Calculated properties

Within PET-OMAD-S (machine-learned potential), Lu2YLa3Se3S3 (Cm) is found to have a ΔHf of -1.88 eV atom⁻¹.
MgLiH3 (R3c) was studied in vdW-DF2, where its mean atomic volume equals 9.6 Å3/atom.
Within DFT-PBEsol, Sc2H2O2SeS (Pm) is found to have a Hill shear modulus of 21.17 GPa, a VRH Young's modulus of 56.67 GPa, a Voigt-Reuss-Hill Poisson ratio ν_VRH of 0.338, a polycrystalline longitudinal sound velocity of 5.128 km s⁻¹ and an isotropic aggregate VS of 2.536 km s⁻¹.
Within hybrid DFT (HSE06), ZrCd (P4/nmm) is found to have a calculated energy band gap of 0.00 eV.
TaLaCa2O6 (R-3) (biaxially strained by +1.6% in the (0001) plane, cell otherwise fixed) was studied in DFT (r2SCAN) (remark: without LO-TO splitting), where its ω_max(Γ) equals 738 1/cm.
GaMg3La4 (R-3m) (under 2 GPa) was studied in DFT-PBEsol, where its N(E) within ~0.2 eV of EF equals 0.937 states/eV per atom.
Within mBEEF, Bi2Ca4SrO2 (Pmm2) is found to have a me* of 0.20 m_e.
Within DFT-PBEsol, VTa5 (P4/mmm) (-3% axial strain in the [110] direction) is found to have a N(E) within ~0.2 eV of EF of 1.426 states/eV per atom, a strain energy per atom of 8.837 meV/atom and a σ_uniaxial (tensile > 0) of -5.085 GPa.
Within DFT-PBEsol, ordered Mo2CSi0.5Ge0.5 (P-6m2) is found to have a mean atomic volume of 12.8 Å3/atom.
Within hybrid DFT (HSE06), Cr7Ge (Pm-3) (remark: without LO-TO splitting) is found to have an ω_max(Γ) of 337 1/cm.
Within hybrid DFT (HSE06), ordered Mg0.25Hg0.75S0.5Se0.5 (R-3m) (lattice parameters set to MgPb3S2Se2 values) is found to have a calculated energy band gap of 0.00 eV.
ScBr2Cl (P1) was studied in r²SCAN+D3(BJ), where its lowest zone-center optical phonon frequency (negative if imaginary) equals 57.55 1/cm.
Within hybrid DFT (HSE06), HgAg2GeTe3S (Cm) is found to have a ΔHf of -0.21 eV atom⁻¹.
NaPtPS4 (I4/mcm) was studied in DFT (r2SCAN), where its mean atomic volume equals 23.8 Å3/atom.
Within SOGGA, ZrBaN2 (I-42d) is found to have a ΔHf of -1.31 eV atom⁻¹.
AuSiAs (R3m) (+1.5% axial strain in the [11-20] direction) was studied in DFT (r2SCAN), where its mean atomic volume equals 22.9 Å3/atom.
Sn2Sc6SiTe3 (C2/m) was studied in hybrid DFT (HSE06), where its N(E) within ~0.4 eV of EF equals 0.163 states/eV per atom.
Within DFT-PBEsol, AuYNa2I5Br (P1) is found to have a harmonic average of the effective mass of holes over crystal directions of 0.719 m_e, a Hill shear modulus of 4.06 GPa, a VRH Young's modulus of 10.98 GPa, a Voigt-Reuss-Hill Poisson ratio ν_VRH of 0.351 and a polycrystalline longitudinal sound velocity of 1.923 km s⁻¹.
CdO (Fm-3m) (-2.25% biaxial strain in the (110) plane, other dimensions held) was studied in DFT (r2SCAN), where its strain energy per atom equals 14.51 meV/atom and its mean in-plane normal stress in the tension-positive convention equals -8.379 GPa.
Within DFT-PBEsol, AuAsO2 (P21/m) (biaxial ε∥ = +1.6%, (001) plane) (remark: without LO-TO splitting) is found to have an ω_max(Γ) of 634 1/cm.
Mg3RbCs2H9 (R-3m) (-3% axial strain in the [11-20] direction) was studied in SevenNet-0 (machine-learned potential) (remark: without LO-TO splitting), where its ω_max(Γ) equals 1101 1/cm.
AlGa2NP2 (I-4m2) (+3% axial strain in the [001] direction) was studied in r²SCAN+rVV10, where its strain energy per atom equals 5.634 meV/atom and its σ_uniaxial (tensile > 0) equals 3.673 GPa.
Within DFT-PBEsol, WY6O12 (R-3) (biaxial ε∥ = +3%, (11-20) plane) is found to have a strain energy per atom of 17.47 meV/atom and a mean in-plane normal stress in the tension-positive convention of 6.695 GPa.
Within r²SCAN+SOC, ordered Ba0.25Sr0.75Si0.25Ge0.75 (Pmm2) is found to have a calculated energy band gap of 0.00 eV.